Simulation summary

In2O11Si4 [No. 2] / MACE-MPA-0+D3(BJ) (machine-learned potential) / formation energy: -2.4 eV per atom
Y2Pt2In [Immm] / r²SCAN / formation energy: -1.1 eV per atom